At the r2SCAN+rVV10 level, the (100) surface plane of Na2TaNiSe4 (C2/c) (remark: perhaps lowered by a distortion) shows a surface energy σ of 0.2 J/m^2.
According to r2SCAN+U, Rb2V3O8 (P4bm) (remark: the magnetic order is undecided) has a net spin moment of 0.1 μB per atom.